Task: estimate the GGA-PBEsol result for 3C-carborundum.
Answer: calculated Eg 1.2 eV
Measurements on SiC (F-43m) find a band gap of 2.42 eV (zincblende, 300 K, indirect).

Task: estimate the GGA-PBE result for tetragonal AgAuHgSiSe4 (I-4, no. 82).
Answer: calculated Eg 0.0 eV

Q: What does GGA-PBE give for tetragonal LiAgSe (P4/nmm, no. 129) (+2% biaxial strain in the (001) plane)?
A: The calculated Eg is 0.4 eV.

Q: What does GGA-PBEsol give for rhombohedral gallium monophosphide (GaP) (R-3m, no. 166)?
A: The calculated Eg is 0.7 eV.
Experimentally, GaP (phase not stated) has a band gap of 2.26 eV (near room temperature).

Task: estimate the revPBE result for NaLiFe2P2 (P4mm) (+1% biaxial strain in the (001) plane, other dimensions held).
Answer: calculated Eg 0.0 eV

Task: estimate the HSE result for an atomically thin sheet of ordered Hf0.5Zr0.5S2 (+1.5% biaxial strain in its plane).
Answer: calculated Eg 2.1 eV

Q: What does GGA-PBEsol give for HfTiW2Si4 (Pmm2)?
A: The calculated Eg is 0.0 eV.

Task: estimate the GGA-PBEsol result for rhombohedral Fe4O3S3 (R32, no. 155) (at 5 GPa) (remark: not the ground state).
Answer: calculated Eg 0.0 eV

Q: What does GGA-PBE give for orthorhombic Hg2Zn3SeTe4 (Imm2, no. 44) (+3% biaxial strain in the (001) plane)?
A: The calculated Eg is 0.0 eV.

Task: estimate the HSE result for a sheet of HfSnS2Se2 (+3% uniaxial strain in its plane, at right angles to a shortest lattice vector, other dimensions held).
Answer: calculated Eg 0.3 eV

Q: What does PBEsol0 give for rhombohedral NaLiNb2O6 (R3, no. 146)?
A: The calculated Eg is 5.3 eV.

Task: estimate the GGA-PBE result for tetragonal BaSrHf2O6 (P4/mmm, no. 123) (-2% uniaxial strain along [010]).
Answer: calculated Eg 3.5 eV

Q: What does GGA-PBE give for cubic Na2YAuCl6 (Fm-3m, no. 225)?
A: The calculated Eg is 1.8 eV.

Q: What does GW (G₀W₀@PBE) give for trigonal GeBiSb3Te7 (P3m1, no. 156) (remark: doubtful: the step to a band edge, which was taken from another method's bands, may not hold here)?
A: The calculated Eg is 0.3 eV.

Q: What does GGA-PBE give for trigonal AlBNP (P3m1, no. 156) (-3% biaxial strain in the (0001) plane, other dimensions held)?
A: The calculated Eg is 0.8 eV.

Q: What does PBE0@PBE give for hexagonal Bi2InGaO6 (P-6m2, no. 187)?
A: The calculated Eg is 3.0 eV.